First-principles data

Compound & Space group & System & Functional & Remark & top zone-centre optical mode [1/cm] \\
\hline
SrAl$_{2}$Se$_{4}$ & No. 66 & - & DFT-PBEsol & without LO-TO splitting & 426 \\
CsClF$_{6}$ & No. 148 & - & DFT-r2SCAN & without LO-TO splitting & 579 \\
BaPdAs & No. 187 & - & DFT-HSE06 & without LO-TO splitting & 203 \\
Ta$_{2}$Te & No. 129 & - & r2SCAN+D3(BJ) & without LO-TO splitting & 185 \\
NbIrCuPt & Pmmm & - & DFT-HSE06 & without LO-TO splitting & 207 \\
η-Ti$_{3}$N$_{2}$ & - & - & DFT-HSE06 & without LO-TO splitting & 567 \\
CsIO$_{3}$ & No. 31 & - & DFT-HSE06 & without LO-TO splitting & 831 \\
kesterite copper zinc germanium sulfide & - & -3% biaxial strain parallel to (110) & MACE-MPA-0+D3(BJ) (machine-learned potential) & without LO-TO splitting & 383 \\
LaAuSO$_{2}$ & No. 4 & - & DFT-r2SCAN & without LO-TO splitting & 578 \\
TaRhNi$_{4}$ & No. 216 & under biaxial strain of -0.75% in the (001) plane & SevenNet-0 (machine-learned potential) & without LO-TO splitting & 408 \\
Rb2HgSiSe4 & I-42m & on the lattice of K2HgSiSe4 & PET-OMat-S (machine-learned potential) & without LO-TO splitting & 387 \\
GaBAs2 & R3m & at 2.5 GPa & DFT-r2SCAN & without LO-TO splitting & 661 \\
GaIn$_{4}$As$_{3}$P$_{2}$ & No. 160 & - & DFT-r2SCAN & without LO-TO splitting & 331 \\
Tl$_{2}$CdZnF$_{6}$ & No. 123 & +2.4% biaxial (001) strain at constant perpendicular cell length & DFT-PBEsol & without LO-TO splitting & 445 \\
BeCdSe$_{2}$ & No. 31 & - & PET-MAD-S 1.6 (machine-learned potential) & without LO-TO splitting & 511 \\
MoB2 & I41/amd & - & MACE-MPA-0 (machine-learned potential) & without LO-TO splitting & 769 \\
MgHg$_{2}$Zn$_{3}$S$_{6}$ & No. 156 & under 1.5 GPa pressure & DFT-HSE06 & without LO-TO splitting & 397 \\
Y$_{6}$InSnC$_{2}$ & No. 225 & using the Y$_{6}$SnGeC$_{2}$ cell parameters & DFT-HSE06 & without LO-TO splitting & 513 \\
Na$_{2}$SiSeO$_{6}$ & No. 146 & - & DFT-r2SCAN & without LO-TO splitting & 777 \\
rock-salt YN & No. 225 & +1.5% biaxial (001) strain at constant perpendicular cell length & PET-OMAD-S (machine-learned potential) & without LO-TO splitting & 249 \\
Ag$_{2}$LiGaF$_{6}$ & No. 225 & using the K$_{2}$LiGaF$_{6}$ cell parameters & DFT-r2SCAN & without LO-TO splitting & 535 \\
ScMnPt$_{2}$ & No. 139 & using the TiMnPt$_{2}$ cell parameters & DFT-PBEsol & without LO-TO splitting & 300 \\
Bi$_{2}$O$_{2}$Se & No. 139 & - & WC & without LO-TO splitting & 434 \\
TaVNi$_{6}$ & No. 65 & - & DFT-PBEsol & without LO-TO splitting & 286 \\
In$_{2}$AlP$_{2}$As & No. 119 & +1.6% biaxial (001) strain at constant perpendicular cell length & GFN1-xTB (tight binding) & without LO-TO splitting & 338 \\
Mn$_{2}$FeSn$_{3}$ & No. 65 & - & DFT-PBEsol & without LO-TO splitting & 280 \\
Sr$_{2}$NiCuSb$_{2}$ & No. 187 & +2.4% biaxial (0001) strain at constant perpendicular cell length & DFT-HSE06 & without LO-TO splitting & 173 \\
BaCuZnGa & No. 160 & - & DFT-HSE06 & without LO-TO splitting & 194 \\
PdCuSbO & No. 129 & - & DFT-HSE06 & without LO-TO splitting & 526 \\
HfScB4 & P6/mmm & - & DFT-PBEsol & without LO-TO splitting & 830 \\
Be$_{2}$Zn$_{2}$STe$_{3}$ & No. 25 & - & DFT-PBEsol & without LO-TO splitting & 515 \\
HfTiN$_{2}$S & No. 107 & under biaxial strain of -0.5% in the (001) plane & DFT-HSE06 & without LO-TO splitting & 692 \\